Calculated properties

niobium manganese zinc silicide (Nb$_3$Mn$_3$ZnSi$_2$) (space group P$\bar{6}$, #174) was studied in DFT (r2SCAN), where its site magnetic moment (max.) equals 3.23 μB, its μ_0M_s equals 0.72 T, its magnitude of the spin polarisation of the Fermi-level density of states equals 22 % and its ferromagnetic stabilization energy relative to the lowest competing magnetic order equals 46.7 meV per magnetic atom. sodium iron osmium oxide (Na$_2$FeOsO$_6$) (space group P2$_1$/c, #14) was studied in r2SCAN+U, where its site magnetic moment (max.) equals 3.92 μB, its μ_0M_s equals 0.43 T, its magnitude of the spin polarisation of the Fermi-level density of states equals 100 % and its ferromagnetic stabilization energy relative to the lowest competing magnetic order equals 29 meV per magnetic atom.